Calculations on MoZnBaF7 in No. 14 with r2SCAN+U yield a volume of 13.9 Å³/atom.

With DFT (PBEsol), we obtain for GaBiO3 in No. 161 a volume of 12.0 Å³/atom.

With DFT (r2SCAN), we obtain for Al2Zn2Nd in No. 139 a volume of 19.0 Å³/atom.

With r2SCAN+rVV10, we obtain for BiSb3Te6 in R-3m a volume of 33.4 Å³/atom.

Calculations on Tl4Os7Pr23 in No. 186 with DFT (r2SCAN) yield a volume of 29.5 Å³/atom.

Calculations on CdAu2Pd3 in No. 12 with DFT (r2SCAN) yield a volume of 16.4 Å³/atom.

Calculations on RuBe2 in P-62m with DFT (r2SCAN) yield a volume of 9.5 Å³/atom.

Calculations on Na2Zn4W4SiO16F6 in P-1 with r2SCANh yield a volume of 11.3 Å³/atom.

With hybrid DFT (HSE06), we obtain for AlCsSi7P2 in No. 11 a volume of 22.1 Å³/atom.

Calculations on CdHf2N in No. 194 with DFT (r2SCAN) yield a volume of 16.7 Å³/atom.

Calculations on Ag6Ca in No. 139 with DFT (r2SCAN) yield a volume of 19.6 Å³/atom.

Calculations on As2TeS2 in No. 34 with DFT (r2SCAN) yield a volume of 28.3 Å³/atom.

Calculations on NbTi2CN2 in No. 164 with DFT (r2SCAN) yield a volume of 10.1 Å³/atom.

With r2SCAN+rVV10, we obtain for GaSiAsSe in No. 186 a volume of 23.8 Å³/atom.

With DFT (r2SCAN), we obtain for In2AsTe in R-3m a volume of 26.2 Å³/atom.

With r2SCAN+rVV10, we obtain for Ba2Sr3P3H in Cm a volume of 28.8 Å³/atom.